{"compound": "Sb0.28Se0.72 glass", "method": "r²SCAN+rVV10", "mean coordination": 2.330, "formation energy [eV/atom]": -0.102}
{"compound": "Ge0.05Sb0.24Te0.178Se0.532 glass", "method": "a learned potential", "mean coordination": 2.495}